We ran DFT (LDA) on the (100) ZnMg$_{5}$O$_{6}$ surface (C2/m) (thickness t = 6.4 Å) (remark: doubtful: it includes the strain energy of another functional's geometry) and found that its surface energy per unit area is 1.2 J m-2.